Compound & Symmetry & Case & experiment & Theory & Result \\
\hline
Be2Si2AsP3 & C2 & B on P's site & - & r2SCAN, against HSE06's band edges & defect's acceptor level, above the valence-band top 0.77 eV; defect's deepest level, from the nearer band edge 0.77 eV \\
ZnAlON & Pmc21 & - & - & HSE06+D3 & computed band gap 3.55 eV \\
Zr6N5 & C2/m & F in an interstitial position & - & r²SCAN & binding energy of one added F atom 3.49 eV; volume that one added F atom takes up 4.1 Å³; change of the cell's net moment with one F atom added 0.00 μB \\
CdZn2S3 & Cmc21 & - & - & r2SCAN+rVV10 & volume 21.1 Å³/atom \\
ZnTe & F-43m & - & band gap = 2.26 eV (cubic, 300 K) & HSE & computed band gap 2.23 eV \\
CaHg2Te3 & Cc & - & - & r2SCAN+rVV10 & formation energy -0.62 eV/atom \\
Ag3NbTe4 & P-43m & - & - & r2SCAN+rVV10 & net magnetic moment 0.00 μB/atom \\
ThAlGe & I41md & - & - & r²SCAN & density 8.16 g/cm³; energy above competing phases 19 meV/atom; cohesive energy 5.07 eV/atom; states at Fermi level 0.76 per eV per atom \\
Zr3InN & Pm-3m & - & - & r²SCAN & formation energy -0.96 eV/atom \\
Ti4C3N(100) surface & Pm-3m & - & - & RPBE & adsorption energy of whole H2O in RPBE -0.25 eV \\
K2AuI & P21/m & - & - & r2SCAN+rVV10 & bulk modulus 17 GPa \\
BaNd2O4 & Pnma & - & - & r2SCAN, of the electrons alone, at long wavelengths & refractive index 2.051; birefringence 0.045 \\